| crystal | symmetry | system | method | remark | result |
|---|---|---|---|---|---|
| Hf2NbC3 | P-3m1 | (10-10) surface, 5.6 Å film | HSE06 hybrid DFT | - | work function φ 3.6 eV |
| Sc3Ga3Al2N8 (scandium gallium aluminum nitride) | #81 | neutral gallium-on-scandium antisite (GaSc) (site 2 of 2), 32 atoms per supercell, pure elements as reference | vdW-DF | doubtful: it includes the strain energy of another functional's geometry | formation enthalpy 2.3 eV |